DFT (PBEsol) gives monoclinic In4SSe (C2/m) (-1% biaxial strain in the (001) plane) a lowest q = 0 optical phonon frequency ν_opt (minus sign if imaginary) of 35.50 cm⁻¹.
DFT (PBEsol) gives SnSTe (I212121) (-2% uniaxial strain along [100]) a lowest q = 0 optical phonon frequency ν_opt (minus sign if imaginary) of -29.17 cm⁻¹.
DFT (PBEsol) gives cubic AlScO3 (Pm-3m) a lowest q = 0 optical phonon frequency ν_opt (minus sign if imaginary) of -264.7 cm⁻¹.
PET-OMat-S (machine-learned potential) predicts that Sr2CdAsSb (Cmc21) (+1.5% biaxial strain in the (010) plane, other dimensions held) has a lowest q = 0 optical phonon frequency ν_opt (minus sign if imaginary) of 48.66 cm⁻¹.
HSE06 hybrid DFT predicts that hexagonal CdTe (-1% uniaxial strain along [0001]) has a lowest q = 0 optical phonon frequency ν_opt (minus sign if imaginary) of 29.59 cm⁻¹.
r2SCAN meta-GGA gives RuCo2Ag (P3m1) a lowest q = 0 optical phonon frequency ν_opt (minus sign if imaginary) of 62.88 cm⁻¹.
rVV10 gives trigonal Mg2H2O3 (P-3m1) (-3% uniaxial strain along [11-20], other dimensions held) a lowest q = 0 optical phonon frequency ν_opt (minus sign if imaginary) of 141.2 cm⁻¹.
MACE-MPA-0 (machine-learned potential) gives Al2NP (P3m1) a lowest q = 0 optical phonon frequency ν_opt (minus sign if imaginary) of 66.33 cm⁻¹.
DFT (PBEsol) gives tetragonal ZnMgLa2N (P4/mmm) a lowest q = 0 optical phonon frequency ν_opt (minus sign if imaginary) of 47.86 cm⁻¹.
DFT (PBEsol) gives cubic InIrZrMg (F-43m) a lowest q = 0 optical phonon frequency ν_opt (minus sign if imaginary) of 129.8 cm⁻¹, an ε∞ (isotropic average) of 20.35, a zero-frequency electronic refractive index (directional average) of 4.511 and a ne − no of 0.000.
PET-MAD-S 1.6 (machine-learned potential) gives monoclinic Au2Ba4AsP (P2/m) a lowest q = 0 optical phonon frequency ν_opt (minus sign if imaginary) of 27.51 cm⁻¹, a directionally averaged lattice thermal conductivity κL at room temperature of 1.135 W/m-K and an orientation-averaged phonon thermal conductivity at room temperature for isotopically pure material of 1.135 W/m-K.
r2SCAN meta-GGA gives Ca4N2ClI (P-6m2) a lowest q = 0 optical phonon frequency ν_opt (minus sign if imaginary) of 63.42 cm⁻¹.
r2SCAN meta-GGA gives cubic ZrScF6 (Fm-3m) a lowest q = 0 optical phonon frequency ν_opt (minus sign if imaginary) of 52.04 cm⁻¹.
PBE0 predicts that CsCl-type KH (+2.4% biaxial strain in the (001) plane) has a lowest q = 0 optical phonon frequency ν_opt (minus sign if imaginary) of 339.1 cm⁻¹.
PET-MAD-S 1.6 (machine-learned potential) gives FrBiBr6 (R-3) a lowest q = 0 optical phonon frequency ν_opt (minus sign if imaginary) of 35.82 cm⁻¹.
PET-OMat-S+D3(BJ) (machine-learned potential) gives monoclinic HfS3 (P21/m) (+2% uniaxial strain along [100]) a lowest q = 0 optical phonon frequency ν_opt (minus sign if imaginary) of 62.16 cm⁻¹.
HSE06 hybrid DFT predicts that tetragonal In3AgAs2S2 (P-4m2) (at 3 GPa) has a lowest q = 0 optical phonon frequency ν_opt (minus sign if imaginary) of 35.65 cm⁻¹.
DFT (PBEsol) predicts that tetragonal Ru5WSi4 (P4/mmm) has a lowest q = 0 optical phonon frequency ν_opt (minus sign if imaginary) of 47.04 cm⁻¹.
MACE-MPA-0+D3(BJ) (machine-learned potential) predicts that AlSeCl7 (P1) (at 6 GPa) has a lowest q = 0 optical phonon frequency ν_opt (minus sign if imaginary) of 67.50 cm⁻¹.
MACE-MPA-0 (machine-learned potential) gives CsRbZn2Bi2 (P4mm) a lowest q = 0 optical phonon frequency ν_opt (minus sign if imaginary) of 38.45 cm⁻¹.
r2SCAN meta-GGA predicts that rhombohedral IrBaF6 (R-3m) (+1.5% biaxial strain in the (11-20) plane) (remark: doubtful: the cells may be in different spin or electronic states, so their differences needn't come from the stated change) has a lowest q = 0 optical phonon frequency ν_opt (minus sign if imaginary) of -301.5 cm⁻¹.
rev-vdW-DF2 gives rhombohedral InTe (R3m) (-4.5% biaxial strain in the (0001) plane) a lowest q = 0 optical phonon frequency ν_opt (minus sign if imaginary) of 31.79 cm⁻¹.
r2SCAN meta-GGA gives Ag4Al (Immm) a lowest q = 0 optical phonon frequency ν_opt (minus sign if imaginary) of 57.69 cm⁻¹.
PET-OMat-S+D3(BJ) (machine-learned potential) predicts that trigonal Al3Ga5TeSe7 (P3m1) (-2.25% biaxial strain in the (0001) plane, other dimensions held) has a lowest q = 0 optical phonon frequency ν_opt (minus sign if imaginary) of 13.84 cm⁻¹.